Calculated properties

Crystal  Space group  System  Functional  Remark  Result
conversion of the ring substituent C(CH₂)(CH₃) to C(CH)(CH₃) in adsorbed cyclo[C(C(CH₂)(CH₃))CHCHC(CH₃)(O)CHCH], with release of H* onto Ru(10-11)  -  -  RPBE//rev-vdW-DF2  not checked against measurements  ΔE_rxn (species adsorbed separately) -0.15 eV
a-In-Zn-O (cation ratio In:Zn = 2:1)  -  In atom (with a share of the trapped electrons; neighbours O at 2.12, 2.15, 2.18 and 2.22 Å; nearest metal In at 2.78 Å; 1.96 Å from the defect) at an O vacancy (charge 0; the missing O was bonded to 3 In; nearest metals In at 1.9 Å, In at 2.0 Å, In at 2.5 Å, Zn at 3.0 Å and Zn at 3.1 Å)  HSE06 on r²SCAN geometries  such values missed their lab check, which had only other elements; a learned potential made the glass  quadrupole coupling constant C_Q of ¹¹⁵In -160 MHz; asymmetry η_Q of the quadrupole coupling tensor 0.44
A-type La₂O₃  -  complex formed by F at the O position and Zr at the La position, charge q = 0, host site O (CN 6, d(O–La) = 2.73 Å)  r2SCAN meta-GGA  -  Bader charge on a single O atom at 2.0 Å from the defect centre -1.38 e; Bader charge on a single O atom at 2.1 Å from the defect centre -1.39 e; Bader charge on a single O atom at 2.5 Å from the defect centre -1.43 e; Bader charge on a single La atom at 3.0 Å from the defect centre 2.10 e; avg. Bader charge (2 La sites, 3.1 Å from defect center) 2.09 e; Bader charge on a single O atom at 3.3 Å from the defect centre -1.37 e
HO₂⁻-mediated scission of Ti-N in Ti(OH)₃-NHTi(OH)₃ (oxidised-surface cluster model of Ti nitride) in water, without breaking the O-O bond of HO₂⁻  -  plus 3 explicit H2O, etchant conc. 1 M, route beginning with attachment of the incoming group to the metal  PBE0-D3(BJ)/SMD//B3LYP-D4  this method missed its lab check; includes the metal's uptake of water; the metal may hold too few waters; forms with a further bridge, which can be much lower, were left out  Gibbs free energy of the fourth transition state (Ti-N bond cleavage) relative to the separated reactants at 25 °C -76.6 kJ mol⁻¹; Gibbs free energy of the product complex relative to the separated reactants at 25 °C -156.6 kJ mol⁻¹
unmodified TiC (100) surface  -  ordered monolayer of the amine C4H11N (R-NH2 → RNH2*, R = butyl), grafting density 5.36 molecules/nm², 1 per simulation cell  optB88-vdW on rev-vdW-DF2 geometries  not checked against measurements; noisy by about 0.05 eV  work function of the surface without the monolayer 4.69 eV
transition state 1 of the Si(NHSiH₃)(OH)₂-NHSiH₃ + H₂PO₄⁻ reaction in water (Si-N cleavage, silicon nitride cluster model)  -  3 further explicit waters, etchant at 1 mol/L, associative path; at this point: Si-O forms  ωB97M-V/SMD//B3LYP-D4  -  Wiberg bond index of the Si–N bond to the leaving group 0.54; IAO-derived charge of the silicon center 1.83 e; IAO charge on the leaving N -0.97 e; Wiberg index of the developing Si···O bond 0.16
scission of the Si–P linkage in SiH₂(OH)–PH₂ (cluster representing Si:P) by the NH₂O⁻ anion in water  -  associative attack at 1 molar etchant, with 3 more water molecules included explicitly  r²SCAN-D4/SMD//B3LYP-D4  this method missed its lab check; the change with temperature is unreliable  per-bond log10 TST rate (rate in s⁻¹) for 1 M etchant at T = 80 °C 7.9
defect-free fcc Cu  -  pulled normal to (55-1) at 0 K with the lateral lattice held and no shear, in its smallest cell, which allows no slip  r2SCAN meta-GGA  not checked against measurements  theoretical tensile strength (peak normal stress) 22.0 GPa
a-In–Ga–Zn–O with cation ratio In:Ga:Zn = 5:1:6  -  O atom (bonded to 1 In and 3 Zn; 3.58 Å from the defect) at an O vacancy holding one H (charge -1; as H on metal; the missing O was bonded to 1 In, 1 Ga and 2 Zn; nearest metals Ga at 1.5 Å, Zn at 1.9 Å, In at 2.0 Å, Zn at 2.7 Å and Zn at 2.8 Å)  r2SCAN meta-GGA  such values missed their lab check; a learned potential made the glass; it may ionize in a larger cell; metals trap two of the electrons, and in HSE06 such forms are almost never as stable as charge +1  ¹⁷O NMR quadrupolar coupling parameter C_Q -4.64 MHz; asymmetry η_Q of the quadrupole coupling tensor 0.29
wurtzite CdS  P63mc  vanadium (V, which isn't a vacancy) on Cd's site  DD-RSH-CAM  this method missed its lab check on levels  emission linewidth at room temperature for hole capture by the 0 charge state 0.46 eV
MoO₂Cl₂ adsorbed on Si-terminated Mo₃Si(110) precovered with 14.8 H per nm²  -  lateral cell area: 1.35 nm²  rev-vdW-DF2  this method missed its lab check on clean surfaces; the layer rearranges into a higher form than its reference, and a lower one may exist; an adsorbed state may be short-lived; it may split as it lands  E_ads − E_ads(clean surface), positive if weaker 0.60 eV
a-In-Ga-O (cation ratio In:Ga = 2:1)  -  Ga atom (bonded to 5 O; to 4 O without the defect; 2.42 Å from the defect) at interstitial H (charge -1; as a hydroxyl; nearest metals Ga at 2.4 Å, In at 2.7 Å, In at 2.8 Å, Ga at 2.8 Å and In at 3.0 Å)  HSE06 on r²SCAN geometries  such values missed their lab check; a learned potential made the glass; it may ionize in a larger cell; metals trap two of the electrons, and in HSE06 such forms are almost never as stable as charge +1; the sign means little, as η is near 1  ⁷¹Ga quadrupolar coupling constant C_Q 20.0 MHz
SiH₂I₂* → SiH₂I* + I* on Br-precovered, Si-terminated NbSi₂(10-12) (6.5 Br/nm²)  -  lateral cell area: 1.53 nm²  rev-vdW-DF2  this method missed its lab check on clean surfaces' barriers; the surface itself rearranges; the layer rearranges into a higher form than its reference, and a lower one may exist; the barrier may be too low, as DFT didn't follow the whole path; it binds differently on the clean surface  ΔE_TS relative to the clean surface (gas-phase reference for both) 2.65 eV
Si  -  complex formed by a substitutional Ge dopant and a substitutional Se dopant, μ_tot(q = +1) = 1 μB, μ_tot(q = 0) = 0 μB  DD-r²SCAN  such barriers missed their lab check, and real ones can be far lower  Marcus barrier height for electron trapping at the defect with charge +1 0.85 eV
O interstitial near the amorphous HfO₂/monolayer MoS₂ interface  -  5.5 Å into the amorphous HfO2 from interface 1, bonded to 1 Hf + 1 O at charge +1, bonded to 3 Hf at charge -2, Fermi level at the VBM of monolayer MoS2, against O2 molecules  HSE06+D3(BJ)  one site in one model; includes a wider rearrangement of the stack; the defect moves or rebonds away from this site; its depth differs with its charge; not checked against measurements  defect formation energy in charge state -1 2.23 eV; defect formation energy in charge state -2 3.16 eV
H₂O₂ cleavage of the Ga-N bond in GaCl₂(H₂O)-NHGa(OH)₂(H₂O), a cluster model of GaN, in aqueous solution, with the O-O bond of H₂O₂ left intact  -  plus 3 explicit H2O, etchant conc. 1 M, route beginning with attachment of the incoming group to the metal  ωB97M-V/C-PCM//B3LYP-D4  this method missed its lab check; the change with temperature is unreliable; the metal has fewer neighbors than in many solids, so may react far more easily than its film; the metal may hold too few waters; ωB97M-V's barriers on metals are below measured ones; forms with a further bridge, which can be much lower, were left out  per-bond log10 TST rate (rate in s⁻¹) for 1 M etchant at T = 80 °C 1.7
AlN  -  complex formed by Hf at the Al position and S at the N position, charge +1, spin 1/2, about Cs symmetry, nucleus: Al with 4 N at 1.86 to 1.96 Å, 2.83 Å from the atom with the most spin  r²SCAN on HSE06 geometries  the isotropic part lacks core polarization  ²⁷Al isotropic hyperfine coupling constant 21.1 MHz; ²⁷Al anisotropic hyperfine constant b (A∥ = a + 2b) 0.49 MHz
baddeleyite (ZrO₂)  -  complex formed by Ca at the Zr position and F at the O position, charge 0, spin 1/2, on the O site with 3 Zr at a mean 2.09 Å, about C1 symmetry, nucleus: O with 2 Zr at 2.06 to 2.14 Å, 1 O at 2.13 Å and 1 Ca at 2.36 Å, with the most spin  r²SCAN on HSE06 geometries  this charge is never the stable one  ¹⁷O quadrupole coupling constant -9.66 MHz; spin-up minus spin-down electron count in the atom's Voronoi cell 0.575 electrons
AlSc  Pm-3m  V_Al–Ar complex, Ar coordinated by 8 Sc and 1 Al  PBEsol on rescaled r²SCAN geometries  not checked against measurements  binding energy of interstitial argon to the vacancy excluding ZPE (positive for attraction) 3.27 eV; Ar–vacancy binding energy (relative to interstitial Ar, positive for attraction, with r2SCAN ZPE correction) 3.29 eV
interstitial O near the interface of amorphous ZrO2 on amorphous SiO2  -  0.4 Å into the amorphous ZrO2 from interface 1, bonded to 1 O + 1 Zr at charge +2, bonded to 1 Si + 1 Zr at charge -2  HSE06 hybrid DFT  one site in one model; this method missed its lab check  isotropic 17O hyperfine parameter at the most spin-polarized atom in charge state -1 -51.0 MHz
hydroxylated α-Al2O3(0001), with 15.3 bridging OH per nm²  -  reaction O-ZrCl3* + H2O → O-ZrCl2(OH)* + HCl (co-reactant's ligand exchange; following O-H* + ZrCl4 → O-ZrCl3* + HCl; the grafted Zr is bonded to one O and two OH of the surface), 1.37 nm² cell  r²SCAN+rVV10  -  length of the new zirconium–oxygen bond in the reaction product 1.98 Å
an As vacancy near the interface of HfO2 on In-terminated InAs(001)  -  8.1 Å into the InAs from interface 1, the upper cation-terminated (001) face of InAs against HfO2, at a site bonded to 4 In  TASK  one site in one model; one charge is only metastable; includes a wider rearrangement of the stack; not converged with the cell's size; the same calculation in HSE06 missed its lab check  (-1/-3) charge transition level above the VBM of InAs 1.16 eV; (-2/-3) charge transition level above the VBM of InAs 1.03 eV
unsupported (111) thin film of fluorite-structured CeO₂ (Fm-3m) with 5 cation layers  -  2 added O (peroxo) per side per 51 Å² cell  r²SCAN on r²SCAN+rVV10 geometries  not checked against measurements  surface energy per unit area (mean of both faces, relative to the crystal and free O2 at 0 K) 1.1 J m-2; energy relative to bulk cubic fluorite (Fm-3m) and free O₂ at 0 K 345.7 meV per cation; oxygen adsorption energy E_ads per adatom in the peroxo configuration, with respect to the clean film and O₂ (exothermic if negative) 0.387 eV; absolute vacuum-level difference between the two surfaces 0.00 eV
non-crystalline MgAl₂O₄  -  one H2O molecule  transition-state theory on PBE0-D3(BJ) on r²SCAN+rVV10 geometries  not checked against measurements; a learned potential made the glass; for the intact gas, which may also react with the glass; may be too low, as a cell with no path isn't counted; uncertain by an order of magnitude or more; a real film may be far more permeable; in some cells the gas reacts beyond the saddle  log10 of the permeability coefficient in mol/(m·s·Pa) at infinite dilution and 25 °C, median over 2 simulation cells -53.0; log10 of the permeability coefficient in mol/(m·s·Pa) at infinite dilution and 200 °C, median over 2 simulation cells -39.5; log10 of the permeability coefficient in mol/(m·s·Pa) at infinite dilution and 400 °C, median over 2 simulation cells -32.7
rutile SnO₂  -  complex formed by Nb at the Sn position and Zn at the Sn position, charge 0, spin 1/2, about Cs symmetry, nucleus: O with 2 Sn at 2.14 to 2.17 Å and 1 Zn at 2.27 Å, with the most spin  DD-PBE0 on HSE06 geometries  -  isotropic ¹⁷O hyperfine constant A_iso -50.8 MHz; ¹⁷O anisotropic hfi parameter (A∥ − a)/2 -133 MHz; ¹⁷O quadrupole coupling constant -14.0 MHz; spin-up minus spin-down electron count in the atom's Voronoi cell 0.919 electrons
hydroxylated monoclinic HfO2(001), with 7.6 bridging OH per nm²  -  N atom (in C3H8HfN; bonded to 2 C and Hf) of the adsorbed product of the step O-H* + (O)2Hf(NEtMe)2* → (O)3Hf(NEtMe)* + HNEtMe (earlier: Hf(NEtMe)4 binds at O-H and loses NEtMe as HNEtMe, then the grafted group loses NEtMe as HNEtMe to another O-H), coverage 0.95 per nm²  PBEsol ΔSCF on r²SCAN+rVV10 geometries  its lab check passed, but had no case like this; the product may have lower forms  N 1s BE (vs. E_vac of the adsorbate-free surface, one-point calibration to experiment) 402.86 eV
HfZrO4  Pc  Sb on Hf's site, net spin 0 μB at charge +1 and 1 μB at charge 0  DD-r²SCAN  one charge is never the lowest (negative U); such values missed their lab check  lattice relaxation energy in charge state +1, starting from the relaxed structure of charge state 0 1.62 eV; electron–phonon coupling strength (Huang–Rhys factor) in charge state +1, from the geometry of charge state 0 35; effective harmonic phonon energy of the q = +1 potential energy curve in the +1/0 configuration coordinate diagram 42 meV; lattice relaxation energy in charge state 0, starting from the relaxed structure of charge state +1 1.63 eV; electron–phonon coupling strength (Huang–Rhys factor) in charge state 0, from the geometry of charge state +1 41; effective harmonic phonon energy of the q = 0 potential energy curve in the +1/0 configuration coordinate diagram 36 meV
amorphous In-Ga oxide (In:Ga = 1:1)  -  O atom (bonded to 3 In; 2.55 Å from the defect) at an O vacancy holding one H (charge -1; as H on metal; the missing O was bonded to 1 In and 2 Ga; nearest metals Ga at 1.6 Å, Ga at 1.6 Å, In at 2.3 Å, In at 3.4 Å and Ga at 3.6 Å)  r2SCAN meta-GGA  not checked against measurements; a learned potential made the glass; metals trap two of the electrons, and in HSE06 such forms are almost never as stable as charge +1; without the cell's charged background, about 0.2 eV higher per unit of positive charge; with the core hole its sign may differ  initial-state O 1s core-level binding energy shift relative to the O average in the defect-free film -0.61 eV; O 1s binding energy shift in the initial-state approximation, relative to the same atom without the defect -0.24 eV
Ir  Fm-3m  random distribution of Hf on the Ir sublattice, c = 2.9/100 per lattice site  DFT (PBEsol)  -  r.m.s. atomic displacement √⟨u²⟩ relative to the lattice sites 0.03 Å; maximum principal strain relative to the perfect crystal at equal volume, in any cell, ±2 percentage points 0.1 %
AlP  F-43m  Mg_Al substitutional defect at a 30° Shockley partial with Al core, Burgers vector 1/6⟨112⟩, line along ⟨110⟩, glide plane (111), core structure: glide set, with its core atoms paired along the line, one defect per 15.5 Å of line  dielectric-dependent r²SCAN hybrid on r²SCAN geometries  the same calculation in r2SCAN missed its lab check in Si; includes the potential of a charged line, which depends on the cell  dislocation binding energy (positive = attractive), E_F at 55% of the gap above the VBM, charge +1 at the core and -1 in the bulk 1.02 eV
TaKO₃  Pm-3m  cubic perovskite-type, shear loading on the (001)[110] system, other σ_ij = 0  r2SCAN meta-GGA  past the first instability in r2SCAN  min. phonon freq. (7% shear strain, small-supercell q-points, excl. Γ acoustic modes, imaginary if < 0) -2.07 THz; min. phonon freq. (14% shear strain, small-supercell q-points, excl. Γ acoustic modes, imaginary if < 0) -4.72 THz; min. phonon freq. (24.5% shear strain, small-supercell q-points, excl. Γ acoustic modes, imaginary if < 0) -9.61 THz; min. phonon freq. (38.5% shear strain, small-supercell q-points, excl. Γ acoustic modes, imaginary if < 0) -15.59 THz
reaction Ru(C6H6)(chd)* → Ru(cyclo[CCHCHCHCHCH])(chd)* + H* on Al-terminated RuAl(100) precovered with 16.1 H per nm²  -  1.61 nm² cell, chd: 1,3-cyclohexadiene  harmonic transition-state theory on optB88-vdW//rev-vdW-DF2  the same calculation in rev-vdW-DF2 missed its lab check on clean surfaces' barriers; the barrier may be too high, as the path starts above the reactants' lowest state; any barrier to entering the layer is left out; may be too fast, as any rise to the separated fragments isn't counted  log10 γ (reaction probability per gas-phase collision with the surface, no blocking by the layer, 300 °C) -0.6